First-principles data

cubic O6OsRa2Y [Fm-3m], Se_{O} center, site fraction 1/18 / PBEsol (remark: not the ground state; doubtful: the moment doesn't fit the electron count, so bands are partly filled on this k-mesh) / electronic DOS in a window of about ±0.4 eV centered on the Fermi energy: 0.320 states/eV per atom / spin polarization near EF: 28.77 % / total magnetic moment per cell: 7.764 μ_B / maximum site-projected spin moment: 1.394 μ_B
Ca2HfO4 [Pbam], (100) surface, 8.5 Å film / HSE06 / calculated band-gap energy: 3.39 eV
RhPd14Ag [Amm2] / r2SCAN / maximum site-projected spin moment: 1.364 μ_B
orthorhombic AgCu2PS4 [Pmn21], Se_{S} center (site 1 of 3), site fraction 1/16 / r2SCAN / energy of substitution: 0.39 eV
Fe2CoAl [F-43m] / HISS / magnetic moment: 1.74 μB/atom
orthorhombic Bi4OS3Te2 [C222] / PBEsol / average volume per atom: 25.1 A^3/atom
triclinic HgMgSe2Te2Zn2 [P1] / PET-MAD-S 1.6+D3(BJ) (machine-learned potential) / ΔEf: -0.71 eV per atom
trigonal Hf2S4Se2Zr [P-3m1], neutral Zr_{Hf} center, calculated in a cell of 36 atoms / HSE06+D3(BJ) / calculated largest gap near EF: 0.768 eV / calculated energy gap between occupied and unoccupied states: 0.768 eV
monoclinic Ag5Au6Ge [C2/m], (010) face, slab thickness = 4.3 Å / HSE12s / electronic DOS in a window of about ±0.2 eV centered on the Fermi energy: 0.307 states/eV per atom
Hf2IrNi3Si4 [P-4m2] / PBEsol / electronic DOS in a window of about ±0.4 eV centered on the Fermi energy: 0.348 states/eV per atom
tetragonal Al5CoRh4 [P4/mmm], (101) face, slab thickness = 11.6 Å / MS-PBEl (remark: doubtful: it includes the strain energy of another functional's geometry) / surface energy: 2.90 J/m^2
Mg2Ni3Si Laves phase, neutral Ni_{Si} center, 24 atoms per supercell, pure elements as reference / HSE06 (remark: doubtful: it includes the strain energy of another functional's geometry) / E_f: 2.42 eV